Calculated properties

Sn₂NS (P4/mmm) was studied in PET-MAD-S 1.6 (machine-learned potential) (remark: without LO-TO splitting), where its highest optical phonon frequency at Γ equals 215 cm-1.

HfRuSi (F4̄3m) (on the lattice of HfCoSi) was studied in DFT (PBEsol) (remark: without LO-TO splitting), where its highest optical phonon frequency at Γ equals 318 cm-1.